Computed values

An In atom (bonded to 5 O at 2.04 to 2.37 Å; 2.9 Å from the defect's centre; 2.2 Å into the amorphous InGaZnO4 from the interface) at a Ga vacancy with added H (charge 0; 2.8 Å into the amorphous InGaZnO4 from the interface) in a stack of amorphous SiO2 on amorphous InGaZnO4 was studied in HSE06 ΔSCF (remark: atoms' shifts narrowly missed their lab check; one small model of the interface; includes a wider rearrangement of the stack), where its In 3d core-level shift relative to the same atom in the defect-free structure equals 0.77 eV.
An In atom (neighbours O at 2.06, 2.11, 2.13 and 2.17 Å; H at 1.89 Å; nearest metal Zn at 2.99 Å; 1.89 Å from the defect) at an O vacancy holding one H (charge +1; as H on metal; the missing O was bonded to 3 In and 1 Zn; nearest metals In at 2.1 Å, In at 2.2 Å, In at 2.6 Å, Zn at 3.3 Å and In at 3.4 Å) in amorphous InZnO_x (In/Zn = 5/1) was studied in r2SCAN ΔSCF (remark: not checked against measurements; a learned potential made the glass; without the cell's charged background, about 0.2 eV higher per unit of positive charge), where its ΔBE(In 3d) relative to the In mean in the defect-free film equals 0.17 eV.
An In atom (neighbours O at 2.06, 2.10, 2.18 and 2.29 Å; H at 1.74 Å; nearest metal In at 3.20 Å; 1.74 Å from the defect) at an O vacancy holding one H (charge -1; as H on metal; the missing O was bonded to 4 In; nearest metals In at 1.7 Å, In at 2.3 Å, In at 2.4 Å, In at 2.7 Å and In at 3.2 Å) in amorphous In-Ga oxide (In:Ga = 3:1) was studied in LAK ΔSCF on r2SCAN geometries (remark: not checked against measurements; a learned potential made the glass; it may ionize in a larger cell; metals trap two of the electrons, and in HSE06 such forms are almost never as stable as charge +1; without the cell's charged background, about 0.2 eV higher per unit of positive charge), where its ΔBE(In 3d) relative to the In mean in the defect-free film equals -0.54 eV.
An In atom (neighbours O at 2.09, 2.10, 2.20 and 2.25 Å; H at 1.75 Å; nearest metal In at 3.18 Å; 1.75 Å from the defect) at an O vacancy holding one H (charge -1; as H on metal; the missing O was bonded to 4 In; nearest metals In at 1.6 Å, In at 2.0 Å, In at 2.3 Å, In at 2.7 Å and In at 3.8 Å) in amorphous indium gallium zinc oxide with an atomic ratio of In:Ga:Zn = 4:1:1 was studied in HSE06 ΔSCF on r2SCAN geometries (remark: not checked against measurements; a learned potential made the glass; it may ionize in a larger cell; metals trap two of the electrons, and in HSE06 such forms are almost never as stable as charge +1; without the cell's charged background, about 0.2 eV higher per unit of positive charge), where its ΔBE(In 3d) relative to the In mean in the defect-free film equals -0.04 eV.
A metal with a share of the trapped electrons at interstitial H (charge -1; with two electrons trapped on metals) in amorphous InGaO_x (In/Ga = 1/5) was studied in r2SCAN ΔSCF (remark: not checked against measurements; a learned potential made the glass; without the cell's charged background, about 0.2 eV higher per unit of positive charge; some sites may ionize in a larger cell; most sites include a lasting rearrangement of the glass; most sites are probably less stable than at charge +1), where its mean In 3d core-level binding-energy shift over 23 In sites (relative to the In mean in the defect-free film) equals -0.44 eV, its ΔE_B(In 3d) relative to the In average in the defect-free film (minimum of 23 In sites) equals -0.90 eV, its In 3d core-level binding energy shift relative to the In average in the defect-free film (maximum over 23 sites where the atom is In) equals -0.07 eV, its ΔE_B(In 3d) relative to the In average in the defect-free film (mean of the 3 sites coordinated to 3 O) equals -0.46 eV, its ΔE_B(In 3d) relative to the In average in the defect-free film (mean of the 16 sites coordinated to 4 O) equals -0.47 eV and its ΔE_B(In 3d) relative to the In average in the defect-free film (mean of the 4 sites coordinated to 5 O) equals -0.33 eV.
Within r2SCAN ΔSCF, an In atom (neighbours O at 2.11, 2.15, 2.26 and 2.28 Å; H at 1.76 Å; nearest metal Zn at 3.00 Å; 1.76 Å from the defect) at an O vacancy with one H 4.2 Å away (charge +1; as H on metal; the missing O was bonded to 3 In and 1 Zn; the metals nearest to the vacant site are In at 2.0 Å, In at 2.3 Å, In at 2.5 Å, Zn at 2.6 Å and Zn at 2.6 Å) in amorphous InZnO_x (In/Zn = 1/1) (remark: not checked against measurements; a learned potential made the glass; without the cell's charged background, about 0.2 eV higher per unit of positive charge) is found to have a ΔBE(In 3d) relative to the In mean in the defect-free film of 0.02 eV.
An In atom (with a share of the trapped electrons; neighbours O at 2.12, 2.15, 2.18 and 2.22 Å; nearest metal In at 2.78 Å; 1.96 Å from the defect) at an O vacancy (charge 0; the missing O was bonded to 3 In; nearest metals In at 1.9 Å, In at 2.0 Å, In at 2.5 Å, Zn at 3.0 Å and Zn at 3.1 Å) in amorphous In-Zn oxide (In:Zn = 2:1) was studied in HSE06 ΔSCF on r2SCAN geometries (remark: not checked against measurements; a learned potential made the glass), where its ΔBE(In 3d) relative to the In mean in the defect-free film equals -0.57 eV.